DFT results

| crystal | space group | case | functional | remark | result |
|---|---|---|---|---|---|
| AuKRbSb | P21/m, no. 11 | - | HSE06 hybrid DFT | - | calculated widest band gap in the vicinity of the Fermi level 1.434 eV; calculated E_LUMO − E_HOMO 1.434 eV |
| Ca3N3V | Cmcm, no. 63 | (0 0 1) facet, 5.0 Å film | HISS | - | calculated E_g 1.8 eV |
| CoIrSiTi | F-43m, no. 216 | - | SevenNet-0 (machine-learned potential) | not the ground state; without LO-TO splitting | highest optical phonon frequency at Γ 239 cm^-1 |
| brucite-type CoH2O2 | - | 2D sheet, 1 layer | DFT-LDA | - | magnetic moment 0.6 μB per atom |
| N2OSnTi4 | P-6m2, no. 187 | neutral Ti vacancy (6-fold site), 32-atom cell | r2SCAN meta-GGA | - | density of states N(E) averaged over approximately E_F ± 0.4 eV 0.518 states/eV per atom |
| CrNbRuTa | P4mm, no. 99 | (1 1 0) facet, 6.6 Å film | DFT (PBEsol) | - | magnetic moment 0.2 μB per atom |
| Cd2Cs3Pb2Rb | Pm, no. 6 | neutral Cs vacancy (site 3 of 3), 32-atom cell | mTASK | - | total spin magnetic moment of the cell 1.005 μB; largest atomic spin magnetic moment 0.185 μB |
| FeMn8RuTi10 | I4/mmm, no. 139 | - | PET-OMat-S (machine-learned potential) | - | arithmetic mean of the Voigt and Reuss shear moduli 60.11 GPa; E_Hill 160.2 GPa; highest zone-center phonon frequency of the computed cell 317.3 cm^-1; mixing energy relative to Ti5Mn4Fe and Ti5Mn4Ru in the P4/mmm structure 1.611 meV/atom; Voigt-Reuss-Hill Poisson ratio ν_VRH 0.332; polycrystalline longitudinal sound velocity 5.999 km s⁻¹ |